{"formula": "InGaZnO₄ (amorphous, quench rate = 270 K/ps)", "case": "O atom (bonded to 1 In, 2 Ga and 1 Zn; 3.73 Å from the defect) at interstitial H (charge -1; as H on metal; nearest metals In at 1.8 Å, In at 2.8 Å, Zn at 3.1 Å, Ga at 3.1 Å and Zn at 3.3 Å)", "xc": "DFT (r2SCAN)", "remark": "such values missed their lab check; a learned potential made the glass; usually not the lowest form at this charge", "quadrupole coupling C_Q of ¹⁷O [MHz]": 3.34, "field-gradient asymmetry η": 0.78}